Computed values

Ta7Nb7V7C12P2 [R3], far pair
functional: r2SCAN meta-GGA
N(E) within ~0.4 eV of E_F: 0.471 states/eV per atom

VCrFeSi(1 1 0) surface [F-43m], film thickness 4.0 Å
functional: DFT (PBEsol)
remark: doubtful
⟨d_NN⟩: 2.330 angstrom
film thickness measured between the outermost atomic centers: 2.127 angstrom
shortest interatomic contact: 2.301 angstrom

YSc2Cu(1 1 0) surface [Cmcm], film thickness 4.2 Å
functional: DFT (PBEsol)
computed energy gap: 0.00 eV

Cd4HgSeTe4 [P1]
functional: DFT (PBEsol)
volume per atom: 33.0 Å^3/atom

CrSCl [Pmmn], neutral S_Cl, supercell of 24 atoms
functional: MS-B86bl
net spin magnetisation per cell: 23 Bohr magnetons
largest on-site spin moment: 2.991 Bohr magnetons

YVGe(1 0 0) surface [P4/nmm], film thickness 9.6 Å
functional: DFT-LDA
net magnetic moment μ: 0.00 μB/atom

double perovskite Ca2MgWO6(0 1 0) surface, film thickness 8.3 Å
functional: DFT (PBEsol)
specific surface energy: 1.43 J m-2

Ba3SrSnS5 [Cm]
functional: DFT (PBEsol)
median optical transition energy: 4.433 eV

Sr2NiSi3 [Pmm2], Cu substituting for Ni, 1 in 4
functional: r²SCAN+rVV10
substitution energy: 0.22 eV

Ti4Ru5Al(1 0 1) surface [P4/mmm], film thickness 11.9 Å
functional: HSE06 hybrid DFT
remark: doubtful: it includes the strain energy of another functional's geometry
specific surface energy: 3.22 J m-2

YHfCu4 [P4/mmm]
functional: AM05
remark: doubtful: it includes the strain energy of another functional's geometry
formation energy per atom: -0.10 eV per atom

PbSe(10-10) surface [P6_3/mmc], film thickness 10.9 Å
functional: r²SCAN+rVV10
IP: 4.70 eV

KAuC2 [P4/mmm], neutral Au_i, supercell of 32 atoms
functional: r2SCAN meta-GGA
computed largest eigenvalue gap in the neighborhood of the Fermi level: 0.934 eV
computed highest occupied to lowest unoccupied eigenvalue gap: 0.000 eV

TiRhZn [P-3m1], (11-20) surface, 8.7 Å film
functional: PET-MAD-S 1.6 (machine-learned potential)
specific surface energy: 1.75 J m-2

Ag2HgSnS2Se2 [P1]
functional: HSE06 hybrid DFT
cell length a: 7.469 angstrom
b-axis length: 8.288 angstrom
lattice parameter c: 11.13 angstrom
density: 5.899 g cm⁻³
⟨d_NN⟩: 2.491 angstrom
mean interatomic distance between mercury and its 4 nearest neighbouring atoms: 2.644 angstrom

ZrTa8Nb2, (001) slab, slab thickness of about 7 Å, indexed in the ordered cell, Ta atoms nearest the surface replaced with W
functional: r2SCAN meta-GGA
vacuum work function: 3.89 eV